DFT (r2SCAN) gives Ag10SrBa (Pmmm) a volume per atom of 22.1 Å³ per atom.
DFT (r2SCAN) gives AlMn4Ta (F-43m) a volume per atom of 13.3 Å³ per atom.
DFT (r2SCAN) predicts that Ni2FeTi3 (Cmmm) has a volume per atom of 13.4 Å³ per atom.
r2SCAN+U+rVV10 predicts that Fe2CaNaCl8 (P-1) has a volume per atom of 26.7 Å³ per atom.